{"formula": "TaB2", "sg": "P6/mmm", "case": "vacancy-mediated migration of germanium, on the Ta sublattice, in a pair with one Ta vacancy", "xc": "r²SCAN", "net Bader charge of the Ge atom in the transition state [e]": 0.47, "magnetic moment of Ge at the transition state [μB]": 0, "relaxation volume at the saddle point [Å³]": 5.0, "shortest Ge-B interatomic distance at the saddle point [angstrom]": 2.17, "shortest Ge-Ta interatomic distance at the saddle point [angstrom]": 2.46}
{"formula": "bare C54-TiSi2(001)", "case": "Ge atom (bonded to 2 Si of the surface) of reacted GeCl4 (split into Ge (on Si) and 4 × Cl (on Ti)), coverage 0.64 per nm²", "xc": "r2SCAN on r2SCAN+rVV10 geometries", "remark": "the thin slab distorts; the surface is metastable, as it has a lower form; other products may be lower", "Ge Bader charge (ground state) [e]": 0.35, "q_Bader(Ge) with the core hole (hole charge included) [e]": -0.03, "gain in QTAIM electron population of the adsorbate due to the core hole (exaggerates the charge transfer)": 1.36}
{"formula": "germanium (100) surface (2×1) whose dimers each carry one hydrogen atom and one OH group, with all the groups on the same side of the row", "case": "surface Ge atom (bonded to H and 2 Ge, and to C of the adsorbate; 1.5 Å below the adsorbate-free surface's top heavy atom) beside reacted C2H4 (inserted into a surface Ge-Ge bond), surface coverage 0.78 nm⁻²", "xc": "r2SCAN on r2SCAN+rVV10 geometries", "remark": "other products may be lower", "Ge Bader charge (ground state) [e]": 0.66, "q_Bader(Ge) with the core hole (hole charge included) [e]": 0.41}
{"formula": "cubic Y2O3", "case": "germanium–vacancy complex (Ge_Y–Vac_O), charge +1, on the Y site with 6 O at 2.25 to 2.33 Å, atom: Ge with 3 O at 1.92 to 1.96 Å, part of the defect", "xc": "r²SCAN", "net Bader charge on Ge in the ground state [e]": 1.22}
{"formula": "interstitial Ge in amorphous Ru72B28", "case": "geometry-optimized from the largest cavities, site average", "xc": "r²SCAN", "remark": "a learned potential made the glass", "Bader effective charge of Ge at the easiest hop's saddle, positive for electron loss [e]": 0.35, "Bader volume of Ge at the transition state of the easiest hop [Å³]": 12.3, "magnetic moment of Ge at the saddle point of the lowest-barrier hop [μB]": 0, "first-neighbor distance of Ge at the saddle of the hop with the lowest activation energy [angstrom]": 2.33}